First-principles data

non-crystalline SiO2 with 4.1 surface OH groups per square nanometer, phenylphosphonic acid adsorbed, simulation cell cross-section 1.45 nm² by transition-state theory on HSE06-D3(BJ)//r2SCAN+rVV10 (remark: not checked against measurements; one patch of a glass that a learned potential made; the slab has a lower form) => Arrhenius activation energy Ea,des for desorption of the intact molecule, T = 250 °C 1.76 eV, base-10 logarithm of the rate constant for desorption of the intact molecule in s⁻¹ at 150 °C -1.1, base-10 logarithm of the rate constant for desorption of the intact molecule in s⁻¹ at 250 °C 2.9, base-10 logarithm of the rate constant for desorption of the intact molecule in s⁻¹ at 350 °C 5.6, base-10 logarithm of the rate constant for desorption of the intact molecule in s⁻¹ at 450 °C 7.5